DFT results

Within r2SCAN, CuRuZrSc (space group No. 216) is found to have a modulus of rigidity of 47.3 GPa, a Young's modulus (Y) of 128 GPa, a Poisson's ratio (μ) of 0.35, a theoretical density of 7.35 g/cm3, a bulk modulus of 142 GPa and a universal anisotropy index A^U of 0.30.